Simulation summary

| Compound | Space group | System | Theory | Remark | Result | measured |
|---|---|---|---|---|---|---|
| monoclinic arsenic triselenide | C2/m, no. 12 | substitutional O on the Se site (OSe), site 4i at 0.27 0 0.33 | r²SCAN+rVV10 with HSE06 band edges | - | (0/2-) transition level above the valence band 0.70 eV; (0/2-) transition level below the conduction band 0.36 eV | - |
| corundum-type indium oxide | - | O-site vacancy (VO) | r²SCAN with HSE06 band edges | further charges may be stable | (2+/+) double donor level above the valence band 2.46 eV; (2+/+) double donor level below the conduction band 0.27 eV; (+/0) donor level above the valence band 2.60 eV; (+/0) donor level below the conduction band 0.14 eV | - |
| MgSn2O3 | Pnma | Sn on Mg's site | DD-RSH-CAM | - | (2+/0) transition level above the valence band 0.85 eV; (2+/0) transition level below the conduction band 1.04 eV | - |
| scheelite-type yttrium orthovanadate | - | substitutional F on the O site (F(O)) | hybrid DFT (HSE06) | - | (+/0) donor level above the valence band 2.45 eV; (+/0) donor level below the conduction band 1.95 eV | - |
| tetragonal germanium dioxide | - | substitutional Al on the Ge site (AlGe) | hybrid DFT (HSE06) | - | (0/-) acceptor level above the valence band 0.24 eV; (0/-) acceptor level below the conduction band 3.50 eV | - |
| Rh2O3(II)-type gallium oxide | - | substitutional Cl on the O site (ClO), site 8d at 0.15 0.39 0.4 | hybrid DFT (HSE06) | - | (+/0) donor level above the valence band 4.28 eV; (+/0) donor level below the conduction band 0.01 eV | - |
| tetragonal tantalum vanadium oxide Ta9VO25 | I-4, no. 82 | substitutional Fe on the Ta site (Fe(Ta)), site 8g at 0.12 0.68 1.0 | r²SCAN with HSE06 band edges | further charges may be stable | (2-/3-) triple acceptor level above the valence band 3.55 eV; (2-/3-) triple acceptor level below the conduction band 0.50 eV | - |
| orthorhombic thorium sulfide Th2S5 | Pbcn, no. 60 | S-site vacancy (VS), site 8d at 0.1 0.4 0.15 | r²SCAN with HSE06 band edges | further charges may be stable | (2+/0) transition level above the valence band 0.30 eV; (2+/0) transition level below the conduction band 2.43 eV | - |
| tetragonal barium platinum sulfide BaPt2S3 | P41212, no. 92 | S-site vacancy (VS), site 8b at 0.17 0.26 0.75 | hybrid DFT (HSE06) | further charges may be stable | (+/0) donor level above the valence band 0.36 eV; (+/0) donor level below the conduction band 1.71 eV | - |
| monoclinic hafnium oxide | P21/c, no. 14 | Ba–Ta defect pair (BaHf–TaHf) | DFT (r2SCAN) | the host may rearrange around Ba_Hf–Ta_Hf(+1) | (+/-) transition level above the valence band 0.61 eV | - |
| wurtzite zinc oxide | P63mc, no. 186 | Li–Sn defect pair (LiZn–SnZn) | hybrid DFT (HSE06) | at or just beyond a band edge in HSE06 | (+/0) donor level above the valence band 2.78 eV; (+/0) donor level below the conduction band -0.25 eV | - |
| zinc-blende gallium antimonide | F-43m, no. 216 | Ga antisite on the Sb site (GaSb) | r²SCAN+rVV10 with HSE06 band edges | further charges may be stable | (0/-) acceptor level above the valence band 0.12 eV; (0/-) acceptor level below the conduction band 0.75 eV; (-/2-) double acceptor level above the valence band 0.27 eV; (-/2-) double acceptor level below the conduction band 0.61 eV | - |
| monoclinic zirconia | P21/c, no. 14 | Ge–F defect pair (Ge(Zr)–F(i)) | PBE0 | Ge_Zr–F_i can rearrange into a lower defect | (0/-) acceptor level above the valence band 2.00 eV; (-/3-) transition level above the valence band 4.24 eV | - |
| 4H-SiC | P63mc | Ga on Si's site, site 2b at 1/3 2/3 0.25 | r²SCAN with HSE06 band edges | further charges may be stable | (0/-) acceptor level above the valence band 0.37 eV; (0/-) acceptor level below the conduction band 2.77 eV | SiC (4H, P63mc): defect level above the valence band = 0.3 eV (for Ga, acceptor) |
| Y4GeO8 | Pnma | Mg on Y's site, site 8d at 0.1 0.01 0.53 | r²SCAN with HSE06 band edges | - | (2+/+) double donor level above the valence band 0.84 eV; (2+/+) double donor level below the conduction band 4.17 eV; (+/-) transition level above the valence band 1.29 eV; (+/-) transition level below the conduction band 3.72 eV | - |
| tetragonal magnesium indium tin arsenide MgIn2SnAs4 | I-42m, no. 121 | Mg-site vacancy (VMg) | r²SCAN+rVV10 with HSE06 band edges | further charges may be stable | (2+/2-) transition level above the valence band 0.32 eV; (2+/2-) transition level below the conduction band 0.60 eV | - |